| crystal | space group | case | functional | remark | result |
|---|---|---|---|---|---|
| AlTaO<sub>4</sub> | Pbcn, No. 60 | F interstitial (F<sub>i</sub>) | the study of a defect (r2SCAN, against HSE06's band edges) | - | defect's formation energy in mid-gap, under the growth that favours it 4.13 eV; interstitial's formation energy in mid-gap, from its element 1.23 eV; defect's formation energy in mid-gap on its cheapest site, under the growth that favours it 4.13 eV |
| L12 ScRh<sub>3</sub> | - | (221) facet | r2SCAN | - | work function 4.14 eV |
| Sr<sub>2</sub>BeP<sub>2</sub> | Cmc2<sub>1</sub>, No. 36 | (011) facet | r2SCAN | - | surface energy 0.82 J/m2 |
| Sr<sub>2</sub>InRuO<sub>6</sub> | P2<sub>1</sub>/c, No. 14 | (10-1) facet | r2SCAN | - | surface energy 1.35 J/m2 |
| Co<sub>2</sub>GaGe<sub>2</sub> | P-3m1, No. 164 | - | r2SCAN | - | density 8.24 g/cm³; energy above competing phases 51 meV/atom; cohesive energy 4.07 eV/atom; states at Fermi level 0.30 per eV per atom |
| Sr<sub>3</sub>Bi<sub>5</sub> | Fdd2, No. 43 | (133) facet | r2SCAN | - | surface energy 0.40 J/m2 |
| Ca<sub>7</sub>Pd<sub>8</sub>ScTe<sub>8</sub>O<sub>48</sub> | P1, No. 1 | - | r2SCANh | the magnetic order is undecided | magnetic moment 0.01 μB/atom |
| monoclinic Mo<sub>9</sub>O<sub>26</sub> | P2/c, No. 13 | (010) facet | r2SCAN+U | - | adsorption energy of H on an anion -0.94 eV |
| Mn<sub>3</sub>Ge<sub>5</sub>Br<sub>16</sub> | Cm, No. 8 | gap: HSE06, wavelength: 589, thickness: 500 | an independent-particle absorption spectrum (r2SCAN, shifted to HSE06's gap) | - | calculated height of the onset of absorption above the band gap 0.20 eV; refractive index at 589 nm 2.21; birefringence at 589 nm 0.058 |
| K<sub>2</sub>PdC<sub>2</sub> | P-3m1, No. 164 | (10-10) facet | r2SCAN+rVV10 | - | surface energy 0.34 J/m2 |
| Gd<sub>2</sub>Sn | P6<sub>3</sub>/mmc, No. 194 | transition: Curie | r2SCAN | - | energy of disordered spins above the order 146 meV per spin; share of their size that disordered spins keep 98 %; change of pressure as the spins disorder -0.1 GPa |
| CdBeS<sub>2</sub> | I-42d, No. 122 | (110) facet | r2SCAN | - | surface energy 0.54 J/m2 |